Calculated properties

| Compound | Space group | Method | Result | experimental value |
|---|---|---|---|---|
| Li2CuTeS3I | Cm | DFT (PBE) | density ρ 3.661 g cm⁻³; average nearest-neighbour interatomic distance 2.420 Å; unit cell dimension a 8.778 Å; lattice parameter b 7.605 Å; unit-cell edge length c 5.831 Å; angle β between the conventional lattice vectors a and c 93.97 deg | - |
| Mn2ZrGeO6 | R3 | DFT (PBEsol) | magnetic moment per atom 0.0 Bohr magnetons per atom | - |
| NaYO2 | R-3m | DFT (PBE) | computed E_gap 4.3 eV | - |
| zinc-blende GaSb | F-43m | DFT (PBE) | unit cell dimension a 6.215 Å; density ρ 5.298 g cm⁻³; average nearest-neighbour interatomic distance 2.691 Å | a = 6.095 Å (zincblende, 77 K), density 5.61 g/cm³ (zincblende, 298 K) |